tetragonal Ba2As (I4/mmm) (+3% biaxial strain in the (100) plane, other dimensions held) was studied in DFT (PBEsol) (remark: without LO-TO splitting), where its highest Γ-point phonon frequency equals 123 1/cm. Within GFN1-xTB (tight binding), orthorhombic Ga3AlAs3Sb (Amm2) (remark: without LO-TO splitting) is found to have a highest Γ-point phonon frequency of 292 1/cm. Within DFT (PBEsol), rhombohedral SrThCl6 (R-3) (+0.75% shear strain between [11-20] and [0001]) (remark: without LO-TO splitting) is found to have a highest Γ-point phonon frequency of 302 1/cm. Within MACE-MPA-0 (machine-learned potential), rhombohedral Hg2Be3S3Te2 (R3m) (remark: without LO-TO splitting) is found to have a highest Γ-point phonon frequency of 587 1/cm.